With r2SCAN+rVV10, we obtain for the Cu(100)/Y2Ti2O7(100) interface a shortest nearest-neighbour distance across the interface of 1.94 Å and an interface dipole potential step ΔV of 0.678 eV.

Calculations on the In0.125Al0.125Ga0.75As/InAlP (In fraction 0.4375) heterojunction grown on GaAs(001) with HSE06+SOC yield a conduction band offset (In0.4375Al0.5625P relative to In0.125Al0.125Ga0.75As) of 0.107 eV, a valence band offset (In0.125Al0.125Ga0.75As relative to In0.4375Al0.5625P) of 0.789 eV, a theoretical band gap E_g of In0.125Al0.125Ga0.75As of 1.28 eV and a theoretical band gap E_g of In0.4375Al0.5625P of 2.18 eV.

With r2SCAN+rVV10, we obtain for the TiO2(101) [I41/amd]/BaNb2O6(010) interface a work of separation (WoS) of 0.894 J/m2, a shortest nearest-neighbour distance across the interface of 1.91 Å and an interface dipole potential step ΔV of 0.987 eV.

With r2SCAN+rVV10, we obtain for the ScGe(001)/NiGe(101) interface a work of separation (WoS) of 2.36 J/m2, a shortest nearest-neighbour distance across the interface of 2.29 Å and a contact potential difference V_CPD of -1.04 eV.

With r2SCAN, we obtain for GaNb5Sn3 (P63/mcm, No. 193) a mass density of 8.81 g/cm^3, an E_hull (compound itself excluded from the hull) of 16 meV per atom, a cohesive energy of 5.23 eV per atom and a DOS at E_F of 0.35 per eV per atom.

With HSE06+SOC, we obtain for the In0.3125Ga0.6875As0.75Sb0.25/InAlAs (In fraction 0.25) heterojunction grown on In0.25Al0.75As(001) a conduction band offset (In0.25Al0.75As relative to In0.3125Ga0.6875As0.75Sb0.25) of 0.600 eV, a valence band offset (In0.3125Ga0.6875As0.75Sb0.25 relative to In0.25Al0.75As) of 0.787 eV, a theoretical band gap E_g of In0.3125Ga0.6875As0.75Sb0.25 of 0.542 eV and a theoretical band gap E_g of In0.25Al0.75As of 1.93 eV.

Calculations on the AlN(10-10)/NiCl2(0001) interface with r2SCAN+rVV10 yield a work of separation (WoS) of 0.351 J/m2, a shortest nearest-neighbour distance across the interface of 3.35 Å and an interface dipole potential step ΔV of 0.0936 eV.

Calculations on the Fe2B(001)/ZrN(100) interface with r2SCAN+rVV10 yield a work of separation (WoS) of 2.88 J/m2, a shortest nearest-neighbour distance across the interface of 1.53 Å and a contact potential difference V_CPD of 3.35 eV.